the reaction Al(CH3CH(CH2)CH3)Br2* → Al(CH3CH(CH2)CH3)Br* + Br* on Al-terminated Al3Ti(110) by harmonic transition-state theory on optB88-vdW//rev-vdW-DF2 (remark: the same calculation in rev-vdW-DF2 missed its lab check on barriers) -> log10 of the forward rate coefficient in s⁻¹ at 200 °C 11.5, log10 of the forward rate coefficient in s⁻¹ at 300 °C 11.7, log10 of the forward rate coefficient in s⁻¹ at 400 °C 11.8, log10 of the reverse rate constant in s⁻¹ at 300 °C, per site at unit coverages 12.3, log₁₀ of the surface reaction probability per collision from the gas phase at 300 °C 0.0
dissociation of SiI2CH3* into SiICH3* and I* on the Si-terminated TiSi(210) surface (lattice parameters b < c < a) by harmonic transition-state theory on r2SCAN+rVV10//rev-vdW-DF2 (remark: the same calculation in rev-vdW-DF2 missed its lab check on barriers) -> log10 of the forward rate coefficient in s⁻¹ at 200 °C 12.1, log10 of the forward rate coefficient in s⁻¹ at 300 °C 12.2, log10 of the forward rate coefficient in s⁻¹ at 400 °C 12.3, log10 of the reverse rate constant in s⁻¹ at 300 °C, per site at unit coverages 12.3
CH2CHC(O)CHCC* + O* → CHCHC(O)CHCC* + OH* on Rh(211) by harmonic transition-state theory on r2SCAN+rVV10//rev-vdW-DF2 (remark: the same calculation in rev-vdW-DF2 missed its lab check on barriers; the slab's lower magnetic state isn't used) -> log10 k_fwd (s⁻¹ per site, unit coverages) at 200 °C -0.5, log10 k_fwd (s⁻¹ per site, unit coverages) at 300 °C 1.8, log10 k_fwd (s⁻¹ per site, unit coverages) at 400 °C 3.5, log10 of the reverse rate constant in s⁻¹ at 300 °C, per site at unit coverages 1.0
reaction Pt(MeCp)(CH3)3* → Pt(CH3)3* + (MeCp)* on Pt(111) by harmonic transition-state theory on RPBE//rev-vdW-DF2 (remark: the reactant is unbound in this method, so this means little) -> log10 of the forward rate coefficient in s⁻¹ at 200 °C 6.4, log10 of the forward rate coefficient in s⁻¹ at 300 °C 7.5, log10 of the forward rate coefficient in s⁻¹ at 400 °C 8.3
reaction Ir(acac)(CO)2* → Ir(CO)2* + acac* on Ir(111) precovered with 2.5 acac per nm², 1.61 nm² cell, acac: acetylacetonate by harmonic transition-state theory on RPBE//rev-vdW-DF2 (remark: DFT didn't follow the whole path; may be too fast, as any rise to the separated fragments isn't counted; the reactant is unbound in this method, so this means little) -> log10 of the forward rate coefficient in s⁻¹ at 200 °C -10.5, log10 of the forward rate coefficient in s⁻¹ at 300 °C -6.5, log10 of the forward rate coefficient in s⁻¹ at 400 °C -3.7
reaction Ru(CH3)Cp(CO)2* → RuCp(CO)2* + CH3* on Ru(0001) by harmonic transition-state theory on rev-vdW-DF2 (remark: this method missed its lab check on barriers; it probably has a faster way to split) -> log10 of the forward rate coefficient in s⁻¹ at 200 °C 9.2, log10 of the forward rate coefficient in s⁻¹ at 300 °C 9.9, log10 of the forward rate coefficient in s⁻¹ at 400 °C 10.4, log10 of the reverse rate constant in s⁻¹ at 300 °C, per site at unit coverages -1.7, log₁₀ of the surface reaction probability per collision from the gas phase at 300 °C 0.0
Hf(N(CH3)2)* dissociating to Hf* + N(CH3)2* on HfN(100) terminated by both Hf and N by harmonic transition-state theory on RPBE//rev-vdW-DF2 (remark: the program warned about an electronic state) -> log10 of the forward rate coefficient in s⁻¹ at 200 °C 0.6, log10 of the forward rate coefficient in s⁻¹ at 300 °C 2.7, log10 of the forward rate coefficient in s⁻¹ at 400 °C 4.2, log10 of the reverse rate constant in s⁻¹ at 300 °C, per site at unit coverages 6.7
reaction Al(CH3)3* → Al(CH3)2* + CH3* on Al/Ni-terminated NiAl(110) precovered with 5.3 CH3 per nm², 0.94 nm² cell by harmonic transition-state theory on RPBE//rev-vdW-DF2 (remark: the saddle has no imaginary mode on a rigid slab; may be too fast, as any rise to the separated fragments isn't counted; the reactant is unbound in this method, so this means little) -> log10 of the forward rate coefficient in s⁻¹ at 200 °C 10.8, log10 of the forward rate coefficient in s⁻¹ at 300 °C 11.0, log10 of the forward rate coefficient in s⁻¹ at 400 °C 11.2